Crystal	Symmetry	Case	Functional	Remark	Result
BiSb3Y4	Pmmm	-	r²SCAN	-	crystallographic density Dx 6.359 g/cc; mean distance to the closest neighbouring atom 3.109 Å
AuCu3Sn6	R-3m	-	r²SCAN	-	volume per atom 21.5 A^3/atom
Co4Fe3Ni	P-4m2	-	MEAM (force field)	-	bulk modulus B0 202 GPa
Al4CoNb2	Cm	FM ordering	r²SCAN	-	a 10.55 Å; length of lattice vector b 2.965 Å; length of lattice vector c 7.026 Å; crystallographic density Dx 5.436 g/cc; mean distance to the closest neighbouring atom 2.611 Å; angle β between the conventional lattice vectors a and c 101.5 °
TiMo2NbTe8	Pmm2	-	r2SCAN+rVV10	-	a 3.627 Å; length of lattice vector b 13.81 Å; length of lattice vector c 6.324 Å; crystallographic density Dx 7.094 g/cc; mean distance to the closest neighbouring atom 2.742 Å
VNbTaO6	P42nm	spins ferromagnetic	optPBE-vdW	-	total magnetic moment per atom 0.33 μB per atom
GeSb2Se6Si	R-3	R-3 site ordering, fraction of unlike pairs = 0%	revPBE0	-	calculated band gap 1.61 eV
Ca2Hf7O16	R-3	-	HSE	-	calculated smallest direct gap 6.071 eV
Ta8V	I4/mmm	-	GGA-PBEsol	-	minimum optical phonon frequency ω_min at the Γ point (imaginary modes negative) 76.94 cm-1
CoRuSi	P4/nmm	under biaxial strain of +3% in the (001) plane	GGA-PBEsol	doubtful	energy relative to the unstrained structure 22.10 meV per atom
Bi3In4SbSn4	P-43m	-	BEEF-vdW	-	heat of formation 0.09 eV per atom
Ag3Al6Au5	Amm2	pressure: 10 GPa	GGA-PBEsol	doubtful	DOS near EF (about ±0.4 eV) 0.176 states/eV per atom
Be2Zn3Te5	R3m	-	r²SCAN	-	average electron effective mass 0.41 m_e
Ba2GaSe	Cmcm	-	r²SCAN	-	heat of formation -1.39 eV per atom
AsIn4PSb2	I-4	[001]–[110] shear strain: +2.25%	HSE12s	-	calculated smallest direct gap 0.482 eV
CoNi3Ag4	R3m	-	PBEsol+DMFT	-	max. long-lived d moment (PM state) 1.727 μ_B; maximum equal-time d-shell moment 1.911 μ_B